compound; space group; theory; result
Cs-K-Ag-Bi compound CsK2Ag3Bi2; R-3m, rhombohedral; r2SCAN+rVV10; "root-mean-square displacement of Cs along one axis at 0 K 0.051 Å; root-mean-square displacement of K along one axis at 0 K 0.068 Å; root-mean-square displacement of Ag along one axis at 0 K 0.052 Å; root-mean-square displacement of Bi along one axis at 0 K 0.039 Å"
In4AsP3; P-43m, cubic; r2SCAN+rVV10 and r2SCAN; "Froehlich coupling parameter of the electron polaron 0.099; electron polaron binding energy 3.9 meV; polaron effective mass m*p (electron) 0.061 m_0; hole Fröhlich coupling constant 0.265; hole polaron stabilization energy 10 meV; hole polaron effective mass 0.51 m_0"